{"formula": "O₃/Rh(211)", "xc": "RPBE//rev-vdW-DF2", "remark": "the same calculation in rev-vdW-DF2 missed its lab check; some starts fell apart, so it may be short-lived", "ΔE_ads (negative for stable adsorption) [eV]": -2.37, "formation energy with H₂O(g) and H₂(g) as reference states [eV]": 6.19}
{"formula": "aniline adsorbed on β-Si3N4(0001) with 6.0 NH2 and 6.0 NH per nm²", "case": "molecular adsorption, coverage 0.67 nm⁻²", "xc": "ωB97M-V//r²SCAN+rVV10", "remark": "not checked against measurements", "binding energy to the surface (negative if bound) [eV]": -0.67}
{"formula": "AlCl₃ on a clean Ge(111) slab with a (2×2) adatom–rest-atom structure", "case": "molecular adsorption, coverage 0.60 nm⁻²", "xc": "rev-vdW-DF2//r²SCAN+rVV10", "remark": "the same calculation in r2SCAN+rVV10 missed its lab check; counts from the monomer, though the vapour can be largely dimers", "binding energy to the surface (negative if bound) [eV]": -1.44}
{"formula": "[AlMe2Cl]2 adsorbed on bare Cu(111)", "case": "molecular adsorption, coverage 0.67 nm⁻²", "xc": "vdW-DF2", "remark": "the same calculation in r2SCAN+rVV10 missed its lab check; at best metastable, as a reacted form is lower in r2SCAN+rVV10", "binding energy to the surface (negative if bound) [eV]": -0.49}
{"formula": "COS adsorbed on hydroxylated α-Al₂O₃(0001) with 15.3 × 10¹⁴ bridging OH per cm²", "case": "molecular adsorption, coverage 0.73 nm⁻²", "xc": "HSE06-D3//r²SCAN+rVV10", "remark": "not checked against measurements", "binding energy to the surface (negative if bound) [eV]": -0.39}
{"formula": "GeH4 adsorbed on a free monolayer of MoS2", "case": "coverage 0.72 per nm², intact", "xc": "HSE06-D3//r²SCAN+rVV10", "remark": "not checked against measurements", "binding energy to the surface (negative if bound) [eV]": -0.32}
{"formula": "SiMe2(NMe2)2 adsorbed on bare anatase TiO2(101)", "case": "molecular adsorption, coverage 0.86 nm⁻²", "xc": "rev-vdW-DF2//r²SCAN+rVV10", "remark": "not checked against measurements", "binding energy to the surface (negative if bound) [eV]": -1.27}
{"formula": "atomic O adsorbed on α-cristobalite SiO2(101) with 4.9 single silanols per nm²", "case": "adsorbate density 0.61 nm^-2", "xc": "HSE06-D3//r²SCAN+rVV10", "remark": "the same calculation in r2SCAN+rVV10 missed its lab check; at best metastable, as a reacted form is lower in r2SCAN+rVV10; a bond of the surface opens", "binding energy to the surface (negative if bound) [eV]": -0.95, "energy of adsorption from half an isolated O₂ molecule [eV]": 1.76}
{"formula": "acetylacetone (enol) adsorbed on amorphous Si2N2O with 1.7 NH2, 3.4 OH and 3.4 NH per nm²", "case": "molecular adsorption, coverage 0.85 nm⁻²", "xc": "r²SCAN+rVV10", "remark": "not checked against measurements; one small patch, and a learned potential made the glass; the surface is metastable, as it has a lower form", "binding energy to the surface (negative if bound) [eV]": -0.81}
{"formula": "HCl adsorbed on Si-terminated tetragonal MoSi2(112)", "xc": "RPBE//rev-vdW-DF2", "remark": "the same calculation in rev-vdW-DF2 missed its lab check", "ΔE_ads (negative for stable adsorption) [eV]": 0.01}
{"formula": "N(CH3)3 adsorbed on Al-terminated Al3Ti(110)", "xc": "rev-vdW-DF2", "remark": "this method missed its lab check", "ΔE_ads (negative for stable adsorption) [eV]": -1.04, "energy of formation from CH₄(g), NH₃(g) and H₂(g) [eV]": 1.58}
{"formula": "Ru(PF₃)₅/Ru(0001)", "xc": "optB88-vdW//rev-vdW-DF2", "remark": "the same calculation in rev-vdW-DF2 missed its lab check", "ΔE_ads (negative for stable adsorption) [eV]": -0.74, "formation energy taking Ru(s), HF(g), PH₃(g) and H₂(g) as the reference states [eV]": -10.76}
{"formula": "MeOH adsorbed on hydroxylated wurtzite ZnO(10-10), with 3.0 terminal OH, 3.0 bridging OH and 3.0 H2O per nm²", "case": "molecular adsorption, coverage 0.75 nm⁻²", "xc": "rev-vdW-DF2//r²SCAN+rVV10", "remark": "not checked against measurements", "binding energy to the surface (negative if bound) [eV]": -0.65}
{"formula": "SiMe2Cl2 adsorbed on fluorinated monoclinic HfO2(-111), with 18.3 F per nm²", "case": "molecular adsorption, coverage 0.76 nm⁻²", "xc": "HSE06-D3//r²SCAN+rVV10", "remark": "not checked against measurements; the surface is metastable, as it has a lower form", "binding energy to the surface (negative if bound) [eV]": -0.68}
{"formula": "atomic F adsorbed on Ir(211) precovered with 16.4 B per nm²", "case": "1.09 nm² cell", "xc": "r²SCAN+rVV10//rev-vdW-DF2", "remark": "the same calculation in rev-vdW-DF2 missed its lab check on clean surfaces", "ΔE_ads (negative for stable adsorption) [eV]": -5.58, "change in E_ads with respect to the pristine surface (positive = less strongly bound) [eV]": -1.38}
{"formula": "N₂ adsorbed at the (011) face of PtSi with Si termination (axis convention b < a < c)", "xc": "optB88-vdW//rev-vdW-DF2", "remark": "the same calculation in rev-vdW-DF2 missed its lab check", "ΔE_ads (negative for stable adsorption) [eV]": -0.15, "formation energy with NH₃(g) and H₂(g) as reference states [eV]": 1.40}
{"formula": "atomic O adsorbed on Pt(111), with a quarter layer of O in fcc hollows (2×2)", "case": "adsorbate density 0.94 nm^-2", "xc": "r²SCAN+rVV10", "remark": "not checked against measurements", "binding energy to the surface (negative if bound) [eV]": -3.63, "energy of adsorption from half an isolated O₂ molecule [eV]": -0.79}
{"formula": "Ti(CH3CH(CH3)O)4 adsorbed on Si-terminated C54-TiSi2(111) precovered with 8.8 Si per nm²", "case": "surface cell area 1.82 nm²", "xc": "optB88-vdW//rev-vdW-DF2", "remark": "the same calculation in rev-vdW-DF2 missed its lab check on clean surfaces; the search may have missed a lower arrangement of the layer", "ΔE_ads (negative for stable adsorption) [eV]": -1.96}
{"formula": "Si(OEt)4 adsorbed on bare rutile SnO2(110)", "case": "molecular adsorption, coverage 0.78 nm⁻²", "xc": "RPBE-D3//r²SCAN+rVV10", "remark": "not checked against measurements; depends on the slab's thickness; at best metastable, as a reacted form is lower in r2SCAN+rVV10", "binding energy to the surface (negative if bound) [eV]": -2.00}
{"formula": "atomic H adsorbed on GaN(0001), with NH2 on three in four of the top Ga atoms and NH3 on the rest", "case": "coverage 0.95 per nm²", "xc": "r²SCAN+rVV10", "remark": "not checked against measurements; a self-trapped state could be lower; the gap nearly closes, so it's sensitive to the cell and method; the slab has an unscreened polarization field", "binding energy to the surface (negative if bound) [eV]": -1.12, "energy of adsorption from half an isolated H₂ molecule [eV]": 1.21}
{"formula": "RuCp2 adsorbed on Si(100)-(2×1), with one Cl on each dimer atom", "case": "molecular adsorption, coverage 0.85 nm⁻²", "xc": "RPA+rSE@PBEsol//r²SCAN+rVV10", "remark": "not checked against measurements", "binding energy to the surface (negative if bound) [eV]": -0.58}
{"formula": "Ti(NMe2)4 adsorbed on hydroxylated bixbyite Y2O3(111), with 3.1 bridging OH per nm²", "case": "molecular adsorption, coverage 0.52 nm⁻²", "xc": "RPBE-D3//r²SCAN+rVV10", "remark": "not checked against measurements", "binding energy to the surface (negative if bound) [eV]": -1.35}
{"formula": "H₂S adsorbed on freestanding monolayer h-BN", "case": "molecular adsorption, coverage 0.74 nm⁻²", "xc": "rev-vdW-DF2//r²SCAN+rVV10", "remark": "not checked against measurements", "binding energy to the surface (negative if bound) [eV]": -0.17}
{"formula": "CO adsorbed at the (011) face of IrSi with Si termination (axis convention b < a < c)", "xc": "rev-vdW-DF2", "remark": "this method missed its lab check", "ΔE_ads (negative for stable adsorption) [eV]": -1.51, "energy of formation from CH₄(g), H₂O(g) and H₂(g) [eV]": 1.24}